DFT results

* ordered NaTa0.5Nb0.5O3 in #146: GGA-PBE effective mass of electrons 0.73 m_0
* rhombohedral Bi, (0001) slab, d_slab = 3.8 Å: GGA-PBE (remark: doubtful: it includes the strain energy of another functional's geometry) surface energy γ 0.10 J m⁻² [measured: Bi (phase not stated): mean surface energy 0.5 J/m² (513 K)]
* ordered Hf0.5Zr0.5GeO4 in #119: MACE-MPA-0 (machine-learned potential) GH 76.74 GPa, VRH Young's modulus 203.4 GPa, elastic stiffness constant C11 329.7 GPa, elastic stiffness constant C12 75.80 GPa, elastic stiffness constant C13 137.7 GPa, elastic stiffness constant C33 415.1 GPa
* In3PAsSb, (100) film, about 9 Å thick ({100} on the underlying tetragonal axes), with Bi for the outermost As: SCAN calculated lowest direct bandgap 0.343 eV